Computed values

Crystal & Case & Theory & Remark & Mayer bond order for the additional inter-reactant C-Si bond & Hirshfeld charge of the first reactant fragment [e] \\
\hline
the transition state of the gas-phase reaction Hf(CH3)2Cp2 + SiH(NH2)3 → HfH(CH3)2Cp + Si(NH2)3(cyclo[CHCHCHCHCH]) & singlet path; second reactant: a molecular model of a hydride on nitride; surface modeled: silicon nitride & ωB97X-D3(BJ) & another of the model's groups binds in the highest saddle, which may lie too low & 0.16 & -0.04 \\